{"compound": "Cd2GeSiAs4", "space_group": "I-4", "system": "C on As's site, in the growth that favours it most", "method": "r2SCAN+rVV10 with HSE06 band edges", "formation energy with Fermi level in mid gap [eV]": 2.46}
{"compound": "cubic Y2O3", "space_group": "Ia-3", "system": "Ca on Y's site next to a vacancy of Y", "method": "HSE06 hybrid DFT", "remark": "Ca_Y–v_Y(-4) may not be converged", "binding energy (positive if they attract) (Fermi level at mid-gap) [eV]": -0.94, "binding energy (positive if they attract) (Fermi level at the conduction band's bottom) [eV]": -0.94}
{"compound": "HfO2 (hafnium(IV) oxide)", "system": "O vacancy diffusion, polar orthorhombic, +2 charge state", "method": "HSE06 hybrid DFT", "remark": "not checked against measurements", "migration barrier (one hop, over the shortest distance, 2.52 Å) [eV]": 0.51}
{"compound": "MnSn2O2Br2", "space_group": "C2/m", "method": "HSE06 hybrid DFT", "calculated layer band gap [eV]": 3.19}
{"compound": "BaGa2Si2O8", "space_group": "C2/c", "system": "Mg on Ga's site, site 8f at 0.13 0.43 0.89, in the growth that favours it most", "method": "r2SCAN with HSE06 band edges", "remark": "further charges may be stable", "formation energy with Fermi level at valence band top (charge 0) [eV]": 1.64, "formation energy with Fermi level at valence band top (charge -1) [eV]": 3.69}
{"compound": "CuInGeSe4", "space_group": "I-4", "system": "point defect In_Cu", "method": "r2SCAN+rVV10 with HSE06 band edges", "remark": "further charges may be stable", "zero phonon line (hole capture at charge 0) [eV]": 1.00, "relaxation energy (hole capture at charge 0) [eV]": 0.43, "mean phonon energy (hole capture at charge 0) [meV]": 14, "lower bound on the Huang Rhys factor (hole capture at charge 0)": 30.4, "classical barrier to nonradiative capture (hole capture at charge 0) [eV]": 0.19, "emission peak if radiative (hole capture at charge 0) [eV]": 0.57}
{"compound": "Ag2BiSbSe4", "space_group": "Imma", "method": "r2SCAN with HSE06 band edges", "p type limit above valence band [eV]": -0.25, "n type limit below conduction band [eV]": 0.51}
{"compound": "Ba2MgBi2", "space_group": "Cmc21", "system": "point defect Vac_Bi, 4a site at (0, 0.44, 0.79)", "method": "DD-RSH-CAM", "transition level above valence band (+2/+1) [eV]": 0.47, "transition level below conduction band (+2/+1) [eV]": 0.59, "transition level above valence band (+1/0) [eV]": 1.00, "transition level below conduction band (+1/0) [eV]": 0.06}